Compound & Space group & Theory & Bader partial charge averaged over Zr sites [e] & Bader partial charge averaged over Nb sites [e] & Bader partial charge averaged over Zn sites [e] \\
\hline
cubic ZrNbZn$_{4}$ & No. 216 & r2SCAN & 1.30 & 0.49 & -0.45 \\